r2SCAN+U predicts that NdFe3(BO3)4 in R32 has a highest spin magnetic moment μ_spin in any atom-centred sphere with 4f moments left out of 4.03 μB.
r2SCAN+rVV10 predicts that neodymium scandium antimonide (NdScSb) in I4/mmm has a highest spin magnetic moment μ_spin in any atom-centred sphere with 4f moments left out of 0.52 μB.
r2SCAN+rVV10 gives cesium holmium neptunium selenide (Cs₂Ho₂NpSe₆) in C2/m a highest spin magnetic moment μ_spin in any atom-centred sphere with 4f moments left out of 3.05 μB.
DFT (r2SCAN) gives terbium iron silicide (Tb₂FeSi₂) in C2/m a highest spin magnetic moment μ_spin in any atom-centred sphere with 4f moments left out of 2.43 μB.
r2SCAN+U predicts that doubly ordered perovskite NaHoNiWO₆ has a highest spin magnetic moment μ_spin in any atom-centred sphere with 4f moments left out of 1.70 μB and an energy of the lowest competing magnetic order relative to the lowest altermagnetic order of -4.2 meV per magnetic atom.
DFT (r2SCAN) gives DyMn₁₂ intermetallic in I-4m2 a highest spin magnetic moment μ_spin in any atom-centred sphere with 4f moments left out of 3.78 μB and an energy of the lowest competing magnetic order relative to the lowest altermagnetic order of -20 meV per magnetic atom.
r2SCAN+U gives holmium copper oxide (Ho₂Cu₂O₅) in Pna2₁ a highest spin magnetic moment μ_spin in any atom-centred sphere with 4f moments left out of 0.67 μB, a splitting between spin-up and spin-down bands averaged over the top 1 eV of filled states of 0.009 eV, an average spin splitting within 1 eV above the conduction band minimum of 0.00 eV and an energy of the lowest competing magnetic order relative to the lowest altermagnetic order of 0.2 meV per magnetic atom.
DFT (r2SCAN) gives ErCoGa intermetallic in Pnma a highest spin magnetic moment μ_spin in any atom-centred sphere with 4f moments left out of 1.38 μB, a splitting between spin-up and spin-down bands averaged over the top 1 eV of filled states of 0.043 eV, an average spin splitting within 1 eV above the conduction band minimum of 0.062 eV, a maximum spin polarisation of the current of 15 % and an energy of the lowest competing magnetic order relative to the lowest altermagnetic order of 19 meV per magnetic atom.
DFT (r2SCAN) predicts that terbium cobalt silicide (TbCoSi) in P4/nmm has a highest spin magnetic moment μ_spin in any atom-centred sphere with 4f moments left out of 0.91 μB.
DFT (r2SCAN) gives Pr4MgCo in F-43m a highest spin magnetic moment μ_spin in any atom-centred sphere with 4f moments left out of 0.91 μB, a splitting between spin-up and spin-down bands averaged over the top 1 eV of filled states of 0.022 eV, an average spin splitting within 1 eV above the conduction band minimum of 0.019 eV, a maximum spin polarisation of the current of 11 % and an energy of the lowest competing magnetic order relative to the lowest altermagnetic order of 0.2 meV per magnetic atom.
DFT (r2SCAN) gives Pr₂Fe₂Si₂C in C2/m a highest spin magnetic moment μ_spin in any atom-centred sphere with 4f moments left out of 1.64 μB.
r2SCAN+U gives TlBa₂PrCu₂O₇ in P4/mmm a highest spin magnetic moment μ_spin in any atom-centred sphere with 4f moments left out of 0.58 μB.
DFT (r2SCAN) gives Sm3BeCrS7 in P63 a highest spin magnetic moment μ_spin in any atom-centred sphere with 4f moments left out of 2.64 μB, a splitting between spin-up and spin-down bands averaged over the top 1 eV of filled states of 0.015 eV, an average spin splitting within 1 eV above the conduction band minimum of 0.017 eV and an energy of the lowest competing magnetic order relative to the lowest altermagnetic order of 0.1 meV per magnetic atom.
DFT (r2SCAN) gives Sm₃Co₃Ga intermetallic in Cmcm a highest spin magnetic moment μ_spin in any atom-centred sphere with 4f moments left out of 1.48 μB and an energy of the lowest competing magnetic order relative to the lowest altermagnetic order of -95 meV per magnetic atom.
DFT (r2SCAN) predicts that neodymium cobalt boride (NdCo₄B₄) in P4₂/n has a highest spin magnetic moment μ_spin in any atom-centred sphere with 4f moments left out of 0.57 μB.
DFT (r2SCAN) predicts that erbium iron silicide (Er₂Fe₃Si₅) in P4/mnc has a highest spin magnetic moment μ_spin in any atom-centred sphere with 4f moments left out of 0.80 μB, a splitting between spin-up and spin-down bands averaged over the top 1 eV of filled states of 0.019 eV, an average spin splitting within 1 eV above the conduction band minimum of 0.032 eV, a maximum spin polarisation of the current of 18 % and an energy of the lowest competing magnetic order relative to the lowest altermagnetic order of 0.9 meV per magnetic atom.
DFT (r2SCAN) gives thulium iron phosphide (TmFe₅P₃) in Pnma a highest spin magnetic moment μ_spin in any atom-centred sphere with 4f moments left out of 2.89 μB, a splitting between spin-up and spin-down bands averaged over the top 1 eV of filled states of 0.023 eV, an average spin splitting within 1 eV above the conduction band minimum of 0.015 eV, a maximum spin polarisation of the current of 9 % and an energy of the lowest competing magnetic order relative to the lowest altermagnetic order of 26 meV per magnetic atom.
DFT (r2SCAN) gives Nd3MnGaS7 in P63 a highest spin magnetic moment μ_spin in any atom-centred sphere with 4f moments left out of 4.22 μB, a splitting between spin-up and spin-down bands averaged over the top 1 eV of filled states of 0.018 eV, an average spin splitting within 1 eV above the conduction band minimum of 0.019 eV and an energy of the lowest competing magnetic order relative to the lowest altermagnetic order of 0.1 meV per magnetic atom.
DFT (r2SCAN) predicts that Dy₂Co₂Al intermetallic in Immm has a highest spin magnetic moment μ_spin in any atom-centred sphere with 4f moments left out of 1.15 μB.
DFT (r2SCAN) gives TbCoSn intermetallic in Pnma a highest spin magnetic moment μ_spin in any atom-centred sphere with 4f moments left out of 1.64 μB, a splitting between spin-up and spin-down bands averaged over the top 1 eV of filled states of 0.045 eV, an average spin splitting within 1 eV above the conduction band minimum of 0.064 eV, a maximum spin polarisation of the current of 7 % and an energy of the lowest competing magnetic order relative to the lowest altermagnetic order of 14 meV per magnetic atom.
DFT (r2SCAN) predicts that HoMn2 in Fd-3m has a highest spin magnetic moment μ_spin in any atom-centred sphere with 4f moments left out of 3.83 μB and an energy of the lowest competing magnetic order relative to the lowest altermagnetic order of -25 meV per magnetic atom.
r2SCAN+U gives thulium orthoferrite in Pnma a highest spin magnetic moment μ_spin in any atom-centred sphere with 4f moments left out of 3.93 μB, a splitting between spin-up and spin-down bands averaged over the top 1 eV of filled states of 0.023 eV, an average spin splitting within 1 eV above the conduction band minimum of 0.007 eV and an energy of the lowest competing magnetic order relative to the lowest altermagnetic order of 27 meV per magnetic atom.
DFT (r2SCAN) gives Dy3BeCrS7 in P63 a highest spin magnetic moment μ_spin in any atom-centred sphere with 4f moments left out of 2.62 μB, a splitting between spin-up and spin-down bands averaged over the top 1 eV of filled states of 0.016 eV, an average spin splitting within 1 eV above the conduction band minimum of 0.019 eV and an energy of the lowest competing magnetic order relative to the lowest altermagnetic order of 0.0 meV per magnetic atom.
r2SCAN+U predicts that barium neodymium iron oxide (BaNdFe₂O₅) in Pmma has a highest spin magnetic moment μ_spin in any atom-centred sphere with 4f moments left out of 3.72 μB and an energy of the lowest competing magnetic order relative to the lowest altermagnetic order of -96 meV per magnetic atom.
DFT (r2SCAN) predicts that neodymium rhenium oxide (Nd₃ReO₇) in Cmcm has a highest spin magnetic moment μ_spin in any atom-centred sphere with 4f moments left out of 0.84 μB, a splitting between spin-up and spin-down bands averaged over the top 1 eV of filled states of 0.007 eV, an average spin splitting within 1 eV above the conduction band minimum of 0.004 eV and an energy of the lowest competing magnetic order relative to the lowest altermagnetic order of -0.2 meV per magnetic atom.